First-principles data

The (100) facet of NiCoGeSi (P2$_1$, No. 4) (4.5 Å film) was studied in revPBE, where its workfunction equals 4.34 eV.